VNa3Te4 in R3m, rhombohedral by HSE06 -> calculated Eg 0.87 eV
Au4Ba3 in Immm, orthorhombic by PBEsol -> softest optical mode frequency at q = 0 (negative if unstable) 28.64 cm^-1
NiV in P4/mmm, tetragonal by MS-B86bl (remark: doubtful: it includes the strain energy of another functional's geometry) -> formation enthalpy -0.22 eV atom⁻¹
InLaSr in P63/mmc, hexagonal, (10-10) surface plane, 9.7 Å film by HSE06 (remark: doubtful: it includes the strain energy of another functional's geometry) -> surface energy per unit area 1.04 J/m²
LaCu2GeSi in I4mm, Bi substituting for Si, 1 in 5 by r2SCAN+SOC -> average DOS within approximately ±0.4 eV of the Fermi level 0.243 states/eV per atom
YPtZnAl2 in I4mm by PET-MAD-S 1.6 (machine-learned potential) -> formation enthalpy -0.85 eV atom⁻¹
K3Cl2I in P-3m1, (11-20) surface, 6.9 Å film by N12-SX -> calculated Eg 4.27 eV
PdRbCsH4 in I-4m2, tetragonal by HISS -> mean atomic volume 23.3 Å3/atom
Y2La3Mg in P4/mmm, tetragonal, (101) surface plane, 10.6 Å film by PBEsol -> average DOS within approximately ±0.2 eV of the Fermi level 1.493 states/eV per atom
AgAuLaGe2 in I-4m2, tetragonal, (100) surface plane, 8.7 Å film by r2SCAN -> surface energy per unit area 1.17 J/m²
Ni5Pd2PtGe8 in Pm, monoclinic, substitutional Li on the Pd site (next to 6 Ge, 2 Ni and 2 Pt), 1 in 4 by r2SCAN -> a-axis lattice constant 5.464 Å, length of lattice vector b 7.025 Å, c 6.002 Å, mean dopant–neighbour distance over the 10 closest atoms 2.699 Å, volume change per atom -0.162 %
GaAl7N8 in Amm2, neutral Al vacancy (site 1 of 5), 48-atom cell by r2SCAN+D3(BJ)-ATM (remark: doubtful: the moment doesn't fit the electron count, so bands are partly filled on this k-mesh) -> net spin magnetization integrated over the cell 0.741 μ_B, maximum atom-resolved spin moment 0.343 μ_B
Sc3CP in Cmcm, orthorhombic by PBEsol -> softest optical mode frequency at q = 0 (negative if unstable) 135.5 cm^-1
Pd3Ta in Pmmn, orthorhombic, (001) surface plane, 14.5 Å film by optB88-vdW -> average DOS within approximately ±0.2 eV of the Fermi level 0.548 states/eV per atom
Ga3Cu3S2O4 in P-1, triclinic by PBEsol -> formation enthalpy -0.98 eV atom⁻¹
InPd3Mg4 in P4/mmm, tetragonal, substitutional Sn on the Mg site, 1 in 16 by r2SCAN -> a-axis lattice constant 4.443 Å, c 7.006 Å, mean dopant–neighbour distance over the 13 closest atoms 2.982 Å, volume change per atom 0.851 %